According to LDA, triclinic C12H10Cl2ZnN2O4 (P-1, No. 2) (uniaxial strain ∥ [100]: +3%) has a theoretical lowest direct band-gap energy E_dir of 2.438 eV.
At the LDA level, monoclinic Ba2Zn2PSbO (Cm, No. 8) (at the lattice parameters of Ba2Zn2PAsO) (remark: doubtful: the gap is so narrow that the bands may be inverted) shows a CBM effective mass of 0.20 mₑ.